Q: What does r2SCAN+rVV10 give for ullmannite-type NiSbSe?
A: The enthalpy of formation is -0.33 eV atom⁻¹.

Q: What does r²SCAN give for Hf2BN [Cmcm, orthorhombic]?
A: The enthalpy of formation is -1.37 eV atom⁻¹.

Task: estimate the r²SCAN result for Sr15SnNb8O24N8 [Cm].
Answer: enthalpy of formation -2.62 eV atom⁻¹

Task: estimate the r2SCAN+rVV10 result for black P [Cmce].
Answer: enthalpy of formation 0.00 eV atom⁻¹
In experiments on P (red, triclinic), the formation enthalpy is -17.6 kJ/mol (298 K).

Task: estimate the rev-vdW-DF2 result for HfZr7Mo16O64 [C2/m, monoclinic].
Answer: enthalpy of formation -2.47 eV atom⁻¹

Q: What does r²SCAN give for Nb2S3 [P21/m, monoclinic]?
A: The enthalpy of formation is -1.26 eV atom⁻¹.

Task: estimate the r²SCAN result for LiPdAu2O4 [C2/m, monoclinic].
Answer: enthalpy of formation -0.69 eV atom⁻¹

Task: estimate the rev-vdW-DF2 result for Hf3Se2 [I4/mmm, tetragonal].
Answer: enthalpy of formation -0.95 eV atom⁻¹

Task: estimate the r²SCAN result for Gd15Bi16InO48 [R3].
Answer: enthalpy of formation -2.39 eV atom⁻¹

Task: estimate the HSE06 result for RbSnO(AsO4) [Pna21].
Answer: enthalpy of formation -1.65 eV atom⁻¹

Q: What does r²SCAN give for SrAl2Ge2O8 [C2/c, monoclinic]?
A: The enthalpy of formation is -2.67 eV atom⁻¹.

Task: estimate the r²SCAN result for ScHfSn [P4/nmm].
Answer: enthalpy of formation -0.56 eV atom⁻¹

Q: What does r²SCAN give for Hf10Ga3Sb3 [P-62m, hexagonal]?
A: The enthalpy of formation is -0.55 eV atom⁻¹.

Task: estimate the r²SCAN result for MoIr2 [Pnma, orthorhombic].
Answer: enthalpy of formation -0.36 eV atom⁻¹

Task: estimate the r2SCAN+rVV10 result for U(C2O4)2·2H2O [C2/c, monoclinic].
Answer: enthalpy of formation -1.53 eV atom⁻¹

Q: What does r²SCAN give for Ta2Fe7 [Fmmm, orthorhombic]?
A: The enthalpy of formation is -0.03 eV atom⁻¹.